ordered W0.5Mo0.5Pt (space group Pmmm, #47) by PET-OMAD-S (machine-learned potential) (remark: without LO-TO splitting) → highest zone-center phonon frequency 198 cm-1
Ga2SbBi (space group I-42d, #122) by r2SCAN (remark: without LO-TO splitting) → highest zone-center phonon frequency 213 cm-1
RhAl3 (space group Pm-3n, #223) by PBEsol (remark: without LO-TO splitting) → highest zone-center phonon frequency 576 cm-1
AgCuTl2Te4 (space group I-4, #82) by PBEsol (remark: without LO-TO splitting) → highest zone-center phonon frequency 175 cm-1